Cd<sub>3</sub>Zn<sub>13</sub>O<sub>2</sub>S<sub>14</sub> (space group P-4m2) by derived from HSE06 and from an estimate of the branch point (r2SCAN) → E<sub>BP</sub> − E<sub>CBM</sub> (shifted) 0.34 eV